FeCo2Ga in Fm-3m, In substituting for Fe, 1 in 8; DFT-r2SCAN; density of states within about 0.4 eV of the Fermi level: 0.544 states/eV per atom; spin polarisation near the Fermi level: -28.01 %; net spin moment of the cell: 37.23 μB; largest spin moment on one atom: 2.989 μB
HfTa2MoC4 (hafnium tantalum molybdenum carbide) in C2/m, #12, (010) surface plane, 7.9 Å thick; r²SCAN+SOC; work function: 3.83 eV
Cs5AuBr4 (cesium gold bromide) in I4/mmm, #139; DFT-HSE06; calculated band gap: 3.31 eV
Mo-Al compound MoAl4 in Cm, #8, Sn replacing Mo (10-fold site), 1/6 substitution; r²SCAN+SOC; density of states within about 0.4 eV of the Fermi level: 0.244 states/eV per atom
ScAlTa2O8 (scandium aluminum tantalum oxide) in Cmmm, #65, (010) surface plane, 10.1 Å thick; SOGGA; ionization energy: 6.85 eV
LaBi2Sc3O9 (lanthanum bismuth scandium oxide) in Cm, #8; DFT (LDA) (remark: doubtful: it includes the strain energy of another functional's geometry); formation energy: -2.83 eV/atom
Bi2GeO5 in Cm, #8, Cl replacing O (site 3 of 4), 1/20 substitution; DFT-HSE06; substitution energy: 2.12 eV
AlVO4 (aluminum vanadium oxide) in C2/m, #12, (001) surface plane, 12.1 Å thick; DFT-HSE06; calculated band gap: 3.55 eV
EuNiSi2 (europium nickel silicide) in Cmcm, #63, Sr replacing Eu, 1/8 substitution; DFT-r2SCAN (remark: not the ground state); density of states within about 0.4 eV of the Fermi level: 1.367 states/eV per atom; spin polarisation near the Fermi level: 70.51 %; net spin moment of the cell: 47.35 μB; largest spin moment on one atom: 6.687 μB
MgSnN2 (magnesium tin nitride), (100)-oriented film, approximately 9 Å in thickness, {10-10}-oriented with respect to the parent hexagonal axes; HSE12; calculated smallest direct gap: 1.554 eV
Pd3Se4 (palladium selenide) in R-3m, #166, Te replacing Se (site 1 of 2), 1/16 substitution; MACE-MPA-0 (machine-learned potential) (remark: doubtful: it includes the strain energy of another functional's geometry); substitution energy: -0.14 eV
Pt-Ag compound Pt3Ag5 in R-3m, #166, Cu replacing Ag (site 1 of 3), 1/20 substitution; DFT-r2SCAN; lattice constant a: 5.632 Å; lattice constant c: 14.10 Å; mean distance from the doped site to its 12 nearest neighbours: 2.795 Å; change in volume per atom: -0.954 %
KReBr6 (potassium rhenium bromide) in R-3, #148, Ru replacing Re, 1/4 substitution; BLYP (remark: doubtful); density of states within about 0.4 eV of the Fermi level: 0.571 states/eV per atom; net spin moment of the cell: 7.904 μB; largest spin moment on one atom: 1.511 μB
LaAg3Sb2 in P-3m1, (10-10) surface, 4.0 Å film; DFT-HSE06; calculated band gap: 0.00 eV
2H-TaS2 in P63/mmc, #194, Mo replacing Ta, 1/8 substitution; rev-vdW-DF2 (remark: doubtful: the cells may differ in a second way, such as a distortion that only some of them made, so their differences needn't come from the stated change); density of states within about 0.4 eV of the Fermi level: 0.596 states/eV per atom
Ta-Ni compound TaNi5 in C2/m, #12, (110) surface plane, 12.8 Å thick; DFT-PBEsol; density of states within about 0.2 eV of the Fermi level: 0.892 states/eV per atom
Heusler VRu2Ga, Fe replacing Ru, 1/16 substitution; DFT-r2SCAN; substitution energy: 1.06 eV
Cr4Cu2CN in Pmm2, #25; DFT-PBEsol (remark: doubtful: the cell and its end members may not have kept one structure); energy of mixing from Cr2CuN and Cr2CuC in the Pmmn structure: 3.832 meV/atom
Sr3BeN2O in P4/mmm, #123; MACE-MPA-0 (machine-learned potential); formation energy: -1.43 eV/atom
Ca3SiO in Imma, #74, Ti replacing Ca (11-fold site), 1/18 substitution; DFT-HSE06 (remark: doubtful: the moment doesn't fit the electron count, so bands are partly filled on this k-mesh); calculated gap between filled and empty levels: 0.000 eV; net spin moment of the cell: 1.75 μB; largest spin moment on one atom: 1.375 μB
Ag-Cu compound Ag3Cu in P4/nmm, #129, (101) surface plane, 8.4 Å thick; vdW-DF-C09; work function: 4.29 eV
ordered CuIn0.5Al0.5Te2 in I-42m, #121; PET-OMat-S (machine-learned potential); volume: 29.5 Å³/atom
CuAl2-type Ta2Ni in I4/mcm, Bi substituting for Ta, 1 in 16; r²SCAN+SOC; density of states within about 0.4 eV of the Fermi level: 0.809 states/eV per atom
Pb3S2Te in C2/c, #15; MACE-MPA-0 (machine-learned potential) (remark: without LO-TO splitting); highest zone-center phonon frequency: 187 cm-1
Ni5Si in Cmmm, (010) surface, 5.1 Å film; DFT-r2SCAN; net magnetic moment: 0.27 μB/atom
Sc2Zr2BiAs (scandium zirconium bismuth arsenide) in I4mm, #107, neutral Zr-on-Sc antisite (9-fold site), 30-atom supercell; DFT-HSE06; density of states within about 0.4 eV of the Fermi level: 0.675 states/eV per atom
Ta-Ir compound Ta3Ir5 in Pbam, #55; DFT-PBEsol; volume: 15.2 Å³/atom
KClF6 in R-3, S substituting for Cl, 1 in 4; DFT-r2SCAN (remark: doubtful: the cell's symmetry or starting geometry may have kept it from a lower structure); mean distance from the doped site to its 6 nearest neighbours: 1.578 Å
ScBiO4 in P2/c, (001) surface, 8.0 Å film; DFT-HSE06; mean distance to the nearest neighbour: 2.028 Å; distance between the film's outermost nuclei: 7.102 Å; shortest distance between two atoms: 1.986 Å
InBi2Se4 (indium bismuth selenide) in R-3m, #166, atomically thin sheet, 2 layers thick; rVV10; density of states within about 0.2 eV of the Fermi level: 0.632 states/eV per atom
PdS in P63/mmc, (11-20) surface, 7.2 Å film; DFT-PBEsol; density of states within about 0.2 eV of the Fermi level: 0.562 states/eV per atom
Ni5SnSe2 (nickel tin selenide) in Fmmm, #69; rev-vdW-DF2; density of states within about 0.4 eV of the Fermi level: 0.622 states/eV per atom